vdW-DF-cx predicts that MoZrHfN3 (P-6m2) has an electronic density of states near the Fermi level (within about 0.4 eV) of 0.547 states/eV per atom.
MS1 predicts that a neutral missing sulfur atom (VS) (site 2 of 4) in Sn3PbS4 (Pm) (32-atom cell) has a calculated widest band gap in the vicinity of the Fermi level of 0.575 eV and a calculated E_LUMO − E_HOMO of 0.575 eV.
r2SCAN+rVV10 gives nitrogen at the oxygen position (NO) in H2Cu3O2F4 (P21/c) (1 in 8) (remark: not the ground state; doubtful: it includes the strain energy of another functional's geometry) a substitutional energy of 3.7 eV.
SCAN+rVV10 gives the (11-20) face of AuPd2Ba (R-3m) (11.6 Å film) an electronic density of states near the Fermi level (within about 0.2 eV) of 0.367 states/eV per atom.
DFT-PBEsol predicts that manganese at the silicon position (MnSi) in lutetium orthosilicate (Lu2SiO5) (P21/c) (1 in 4) has a total spin magnetic moment of the cell of 3 Bohr magnetons and a maximum site-projected spin moment of 2.252 Bohr magnetons.
MS1 predicts that WMo2Ge3Si3 (Cm) has an electronic density of states near the Fermi level (within about 0.4 eV) of 0.151 states/eV per atom.
DFT-r2SCAN gives a neutral gallium antisite on the aluminum site (GaAl) (10-fold site) in Al5Ga2Ca2 (P4/mmm) (36-atom cell, from the pure elements) a defect formation enthalpy ΔH_f of -0.1 eV.
MS1 gives a neutral gold antisite on the calcium site (AuCa) in SnAuLaCa (F-43m) (32-atom cell, from the pure elements) (remark: doubtful: it includes the strain energy of another functional's geometry) a defect formation enthalpy ΔH_f of 1.3 eV.
GAM gives the (110) surface of Nb5Mo4Ru (P4/mmm) (9.0 Å film) an electronic density of states near the Fermi level (within about 0.2 eV) of 0.875 states/eV per atom.
DFT-r2SCAN predicts that the (110) face of NiRuY2 (P4/mmm) (11.9 Å film) (remark: doubtful: it includes the strain energy of another functional's geometry) has a surface formation energy of 1.5 J m⁻².
DFT (LDA) predicts that a neutral tellurium antisite on the iodine site (TeI) in Rb2TeBr4I2 (I4/m) (36-atom cell, from the pure elements) (remark: doubtful: it includes the strain energy of another functional's geometry) has a defect formation enthalpy ΔH_f of 2.3 eV.
mBEEF predicts that Te substituting for P in In3GaPSb3 (R3m) (1 in 4) (remark: doubtful: it includes the strain energy of another functional's geometry) has a substitutional energy of 0.0 eV.
DFT (LDA) predicts that a neutral missing oxygen atom (VO) (site 2 of 2) in Cr2PbK2O8 (R-3m) (26-atom cell, from the pure elements) (remark: doubtful: it includes the strain energy of another functional's geometry) has a defect formation enthalpy ΔH_f of 3.3 eV.
r2SCAN+SOC predicts that Mo5W3 (P4mm) has an electronic density of states near the Fermi level (within about 0.4 eV) of 0.535 states/eV per atom.
DFT-PBEsol predicts that the (110) face of Al5Ir4Nb (P4/mmm) (8.4 Å film) has an electronic density of states near the Fermi level (within about 0.2 eV) of 0.438 states/eV per atom.
DFT-HSE06 gives zirconium at the titanium position (ZrTi) in ZnCuNiTi (F-43m) (1 in 8) an electronic density of states near the Fermi level (within about 0.4 eV) of 0.560 states/eV per atom.
AM05 predicts that gold at the aluminum position (AuAl) in AlPd2 (Pnma) (1 in 8) has an electronic density of states near the Fermi level (within about 0.4 eV) of 0.367 states/eV per atom.
DFT-HSE06 gives the (10-10) face of Ga3Rh2RuSc3 (P-62m) (18.9 Å film) a calculated E_gap of 0.0 eV.
DFT-r2SCAN predicts that Zn5HgTe6 (R3) has a cell parameter a of 7.558 Å and a lattice parameter c of 21.55 Å.
DFT-PBEsol predicts that the (11-20) face of TiLi2N2 (P-3m1) (9.1 Å film) has an electron affinity (EA) of 2.3 eV.
DFT-r2SCAN gives CuPtNb (P-6m2) a cell parameter a of 4.345 Å, a lattice parameter c of 2.722 Å, a crystal density of 13.12 g/cc, a mean nearest-neighbor separation of 2.580 Å and a separation of the closest pair of atoms of 2.508 Å.
DFT-PBEsol gives Sr3BaO4 (Amm2) (remark: doubtful: two programs disagree under PBEsol) an E_form of -2.6 eV per atom.
DFT-r2SCAN gives FeRuSrO6 (P312) a cell volume per atom of 13 Å³ per atom.
r2SCAN+D3(BJ) predicts that Al2InSb3 (Cc) has an E_form of -0.2 eV per atom.
vdW-DF2 gives the (10-10) face of SnPtLu (P-62m) (19.1 Å film) a work function Φ of 4.0 eV.
r2SCAN+rVV10 predicts that iron at the zinc position (FeZn) (site 2 of 6) in Zn6MgSe5Te2 (R3m) (1 in 18) has a total spin magnetic moment of the cell of 4 Bohr magnetons and a maximum site-projected spin moment of 3.372 Bohr magnetons.
DFT-PBEsol predicts that Al2RbKAs2O (P-1) has an E_form of -1.1 eV per atom.
DFT-r2SCAN predicts that Cr2FeSe4 (C2/m) has an E_form of -0.7 eV per atom.
DFT-HSE06 gives a (001) film of AuLa (about 9 Å thick, with Cu for the outermost Au) (remark: doubtful: this k-mesh is coarse for a metal) a work function Φ of 2.7 eV.
DFT-HSE06 gives SnTl2F2BrCl3 (C2) a calculated E_gap of 3.7 eV.
r2SCAN+rVV10 predicts that cadmium at the aluminum position (CdAl) (next to 2 Al, 3 Mg and 6 Zr) in AlZrMg (P-62m) (1 in 9) has an electronic density of states near the Fermi level (within about 0.4 eV) of 0.533 states/eV per atom.
DFT-PBEsol gives a neutral palladium antisite on the tantalum site (Pd(Ta)) in Pd9VTa2 (P4/mmm) (24-atom cell) (remark: not the ground state) an average nearest-neighbor outward relaxation at the defect site of 0.034 Å and a largest atomic shift in the host crystal of 0.139 Å.